Simulation summary

Calculations on Ti3Ta3Al2C4 (P-3m1) (+1.5% shear strain between [1-100] and [0001]) with PBEsol yield an avg. NN distance rNN of 2.234 angstrom, a shortest center-to-vertex distance in the Ta coordination polyhedron of 2.132 angstrom and a maximum first-shell Ta–neighbour separation r_max of 2.224 angstrom.
Calculations on CsBaBr3 (Pnma) (on the lattice of CsSrBr3) with PBE yield an avg. NN distance rNN of 3.223 angstrom and an average nearest-neighbor distance at the 6-coordinate Ba site of 3.157 angstrom.
Calculations on a two-dimensional (2D) nanosheet of ordered W₀.₅Mo₀.₅S₂ with PBEsol yield an avg. NN distance rNN of 2.402 angstrom, a thickness between the outermost atoms of 3.465 angstrom, a unit cell dimension a of 3.143 angstrom, a unit cell dimension b of 5.655 angstrom and an average nearest-neighbor distance at the 3-coordinate S site of 2.427 angstrom.
Calculations on K2ZnSiH8 (P3m1) (on the lattice of Ag2ZnSiH8) with r2SCAN+D3(BJ) yield an avg. NN distance rNN of 1.687 angstrom and a K-site bond distance averaged over the first neighbor shell of 2.679 angstrom.
Calculations on tetragonal Pd₉PtFe₂ (P4/mmm) (at the lattice parameters of Fe₂PtNi₉) with PBE yield an avg. NN distance rNN of 2.500 angstrom and an average nearest-neighbor distance at the 12-coordinate Pd site of 2.534 angstrom.
Calculations on Cu3Al4 (C2/m) (on the lattice of Ni3Al4) with PBEsol yield an avg. NN distance rNN of 2.480 angstrom and an average nearest-neighbor distance at the 12-coordinate Cu site of 2.602 angstrom.
With r²SCAN, we obtain for monoclinic B₂NAs (Pm) (under +1.5% shear between [001] and [010]) an avg. NN distance rNN of 1.684 angstrom, a shortest center-to-vertex distance in the As coordination polyhedron of 1.930 angstrom and a maximum first-shell As–neighbour separation r_max of 2.288 angstrom.
With PBE, we obtain for tetragonal Ga₂Pt₂Y (I4/mmm) ((110) plane strained biaxially by -4.5%, remaining dimensions unchanged) an avg. NN distance rNN of 2.527 angstrom, a shortest center-to-vertex distance in the Y coordination polyhedron of 3.033 angstrom and a maximum first-shell Y–neighbour separation r_max of 3.273 angstrom.
With PBEsol, we obtain for Na4SSe (P4/mmm) (+2% biaxial strain in the (001) plane, other dimensions held) an avg. NN distance rNN of 2.892 angstrom, a shortest center-to-vertex distance in the Na coordination polyhedron of 2.883 angstrom and a maximum first-shell Na–neighbour separation r_max of 3.411 angstrom.
With PBE, we obtain for HgZnSe2 (R3m) (+2.4% biaxial strain in the (11-20) plane, other dimensions held) an avg. NN distance rNN of 2.579 angstrom, a shortest center-to-vertex distance in the Hg coordination polyhedron of 2.708 angstrom and a maximum first-shell Hg–neighbour separation r_max of 2.732 angstrom.
Calculations on cubic AuLi₂Sb (F-43m) (at the lattice parameters of Li₂AgSb) with r²SCAN yield an avg. NN distance rNN of 2.858 angstrom and an average nearest-neighbor distance at the 8-coordinate Au site of 2.858 angstrom.
With PBEsol, we obtain for monoclinic CrCuOS (Pm) (under +1.2% shear between [010] and [100]) an avg. NN distance rNN of 2.032 angstrom.
Calculations on V2Nb (P-3m1) (on the lattice of Ti2Nb) with PBE yield an avg. NN distance rNN of 2.798 angstrom and an average nearest-neighbor distance at the 12-coordinate V site of 2.873 angstrom.
With r²SCAN, we obtain for trigonal ordered In₀.₃₇₅Sc₀.₆₂₅N (P3m1) (at the lattice parameters of In₃Ga₅N₈) an avg. NN distance rNN of 2.027 angstrom and an average nearest-neighbor distance at the 4-coordinate Sc site of 2.016 angstrom.
With r²SCAN, we obtain for wurtzite-stannite Cu₂MgSiSe₄ ([100] axis strained by -4.5%, remaining dimensions unchanged) an avg. NN distance rNN of 2.328 angstrom, a shortest center-to-vertex distance in the Mg coordination polyhedron of 2.515 angstrom and a maximum first-shell Mg–neighbour separation r_max of 2.549 angstrom.
Calculations on orthorhombic AuTh (Cmcm) ((001) plane strained biaxially by +1.5%, remaining dimensions unchanged) with r²SCAN yield an avg. NN distance rNN of 3.039 angstrom, a shortest center-to-vertex distance in the Au coordination polyhedron of 2.949 angstrom and a maximum first-shell Au–neighbour separation r_max of 3.324 angstrom.